Simulation summary

rev-vdW-DF2 run on tetradymite-type Bi2Se2Te, ultrathin sheet, 3-layer-thick film finished: electron affinity (EA) = 5.4 eV
DFT-r2SCAN run on xenotime-type lutetium phosphate, (110)-oriented surface, film 9.6 angstroms in thickness finished: electron affinity (EA) = 2.5 eV
r2SCAN+D3(BJ) run on MgGeN2 (space group P3m1), (11-20) surface, 8.1 Å film finished: electron affinity (EA) = 3.9 eV
rSCAN run on PtSe2Te2Zr, ultrathin sheet (remark: doubtful) finished: electron affinity (EA) = 4.6 eV